First-principles data

Compound & Space group & Theory & Remark & Highest phonon wavenumber at q = 0 (without LO–TO splitting) [cm^-1] \\
\hline
HfRuGa₂ & #63 & SevenNet-0 (machine-learned potential) & doubtful: it relaxed to a cell whose proportions differ from the given one's by over 8%; without LO-TO splitting & 230 \\